Calculated properties

DFT (LDA) run on Sn3Pb5 (P-43m) (remark: without LO-TO splitting) finished: maximum zone-center phonon frequency (no LO-TO splitting) = 152 cm⁻¹
DFT-PBEsol run on tetragonal Ba2SbH (P4/nmm, #129) finished: softest optical mode frequency at q = 0 (negative if unstable) = 47.30 cm⁻¹
DFT-PBEsol run on orthorhombic Mg-La-Mn-Al compound MgLaMn2Al (F222, #22) finished: magnetization M = 0.41 μ_B/atom
DFT-r2SCAN run on tetragonal zinc tin selenide Zn3SnSe4 (I-42m, #121) finished: softest optical mode frequency at q = 0 (negative if unstable) = 39.37 cm⁻¹
DFT-HSE06 run on orthorhombic Sr4SiGeO8 (F222, #22) finished: isotropic shear modulus μ (Hill approximation) = 33.43 GPa, aggregate Young's modulus Y (VRH) = 88.90 GPa, highest Γ-point phonon frequency of the simulation cell = 889.0 cm⁻¹, mixing enthalpy with respect to Fddd Sr2GeO4 and Fddd Sr2SiO4 = 3.278 meV/atom, Poisson's ratio ν_H in the Hill approximation = 0.330, polycrystalline longitudinal elastic wave velocity v_l = 5.467 km/s
DFT-PBEsol run on orthorhombic niobium tungsten tin phosphide NbWSnP (Imm2, #44) finished: formation energy = -0.21 eV per atom
HSE12s run on hexagonal Rh-Cu-Al compound Rh2Cu3Al3 (P-62m, #189) finished: calculated energy gap = 0.00 eV
GAM run on orthorhombic calcium tantalum oxide CaTaO3 (Imma, #74) finished: average DOS within approximately ±0.4 eV of the Fermi level = 0.364 states/eV per atom
HISS run on hexagonal titanium cobalt germanide TiCoGe (P63/mmc, #194), on the lattice of MnCoGe (remark: doubtful: the result may have an error that comes from the set-up or the analysis) finished: softest optical mode frequency at q = 0 (negative if unstable) = -338.2 cm⁻¹
EAM (force field) run on tetragonal Ag-Cu compound AgCu5 (P4/mmm, #123) (remark: without LO-TO splitting) finished: maximum zone-center phonon frequency (no LO-TO splitting) = 250 cm⁻¹
DFT-r2SCAN run on tetragonal MgCu2SiS4 (I-42m, #121), +2.25% biaxial strain in the (001) plane, other dimensions held finished: mean distance to the closest neighbouring atom = 2.250 Å, d_min(Cu–first shell) = 2.337 Å, first-shell Cu bond distance (max.) = 2.337 Å
DFT-PBEsol run on cubic Li-Ni compound LiNi7 (Fm-3m, #225), on the lattice of PtNi7 finished: average DOS within approximately ±0.2 eV of the Fermi level = 1.201 states/eV per atom, electron spin polarization in an energy window around E_F = -67.87 %, largest local spin magnetic moment μ_spin = 0.591 μB
PBEsol+DMFT run on tetragonal Zr-Fe-Hg compound Zr2FeHg (P4/mmm, #123) finished: largest persistent d-electron local moment in the paramagnet = 0.611 μB, largest instantaneous d-electron local moment = 1.807 μB, quasiparticle mass renormalisation = 1.482
PET-OMat-S (machine-learned potential) run on tetragonal rubidium sodium lithium selenide RbNaLi2Se2 (P4mm, #99) (remark: without LO-TO splitting) finished: maximum zone-center phonon frequency (no LO-TO splitting) = 381 cm⁻¹
DFT-HSE06 run on trigonal GaGeO3 (P-31m, #162), -2.4% uniaxial strain along [11-20] finished: calculated minimum direct band gap = 4.189 eV
PET-OMAD-S (machine-learned potential) run on cubic Tl4SbBi3 (P-43m, #215), on the lattice of In4SbBi3 (remark: without LO-TO splitting) finished: maximum zone-center phonon frequency (no LO-TO splitting) = 147 cm⁻¹
r²SCAN+D3(BJ)-ATM run on rhombohedral calcium copper fluoride CaCuF6 (R-3, #148), -0.8% biaxial strain in the (0001) plane finished: magnetization M = 0.12 μ_B/atom
DFT-HSE06 run on orthorhombic ordered Cd0.5Zn0.5Te (Pmm2, #25), -2% biaxial strain in the (001) plane finished: volume = 31.5 Å³ per atom
DFT-HSE06 run on Zr2WTiSi4 (Pm) (remark: doubtful: it includes the strain energy of another functional's geometry) finished: formation energy = -0.65 eV per atom
vdW-DF2 run on monoclinic Nb4C2SeSTe2 (Cm, #8) finished: volume = 20.1 Å³ per atom
DFT-HSE06 run on ilmenite-type NaMnCl3 finished: largest local spin magnetic moment μ_spin = 4.629 μB
SevenNet-0 (machine-learned potential) run on tetragonal Cu-In-Au-Sn compound Cu4In3AuSn4 (I-42m, #121) finished: volume = 21.6 Å³ per atom
r²SCAN+rVV10 run on rhombohedral lead selenide PbSe (R-3m, #166) finished: softest optical mode frequency at q = 0 (negative if unstable) = 31.36 cm⁻¹
DFT-PBEsol run on hexagonal Sc-Co-Al-Ga compound Sc3CoAl3Ga2 (P-62m, #189) finished: single-crystal elastic constant C33 = 174.5 GPa, single-crystal elastic constant C44 = 98.51 GPa, Poisson's ratio ν_H in the Hill approximation = 0.208, polycrystalline longitudinal elastic wave velocity v_l = 6.692 km/s, S-wave velocity of the polycrystalline material = 4.062 km/s, elastic Debye temperature θ_D = 523.0 K
DFT-HSE06 run on marcasite FeS2 (Pnnm, #58), at 8 GPa finished: calculated energy gap = 2.17 eV
WC run on tetragonal potassium strontium antimonide KSrSb (P4/nmm, #129) finished: median optical transition energy E_med = 3.046 eV
SOGGA run on wurtzite CdO (P63mc), +2% uniaxial strain along [1-100], other dimensions held finished: calculated energy gap = 0.00 eV [experiment: unstrained CdO (Fm-3m): optical gap = 2.3 eV]
PET-MAD-S 1.6+D3(BJ) (machine-learned potential) run on InAl3S4 (P63mc) (remark: without LO-TO splitting) finished: maximum zone-center phonon frequency (no LO-TO splitting) = 461 cm⁻¹
DFT-PBEsol run on hexagonal potassium aluminum silicide KAlSi (P63/mmc, #194) finished: hole effective mass m_h* harmonically averaged over directions = 0.237 mₑ, isotropic shear modulus μ (Hill approximation) = 24.20 GPa, aggregate Young's modulus Y (VRH) = 58.82 GPa, single-crystal elastic constant C11 = 113.3 GPa, single-crystal elastic constant C12 = 35.13 GPa
PET-MAD-S 1.6 (machine-learned potential) run on tetragonal zinc gallium tin arsenide ZnGa2SnAs4 (I-42m, #121) finished: single-crystal elastic constant C44 = 47.83 GPa, Poisson's ratio ν_H in the Hill approximation = 0.246, polycrystalline longitudinal elastic wave velocity v_l = 4.502 km/s, S-wave velocity of the polycrystalline material = 2.612 km/s, elastic Debye temperature θ_D = 298.9 K
r²SCANh run on monoclinic ordered Mg0.5Hg0.5Te (Cm, #8) finished: calculated energy gap = 1.55 eV
DFT-HSE06 run on tetragonal zirconium palladium hydride Zr2PdH2 (I4/mmm, #139) finished: formation energy = -0.63 eV per atom